{"compound": "Ta2NbCo9", "space_group": "P-3m1", "system": "+1.5% uniaxial strain along [11-20]", "method": "DFT-r2SCAN", "average lateral strain [%]": -0.372}
{"compound": "trigonal AlAsIn5P5", "space_group": "P3m1, no. 156", "system": "[1-100] axis strained uniaxially by +0.8%", "method": "DFT-PBEsol", "average lateral strain [%]": -0.221}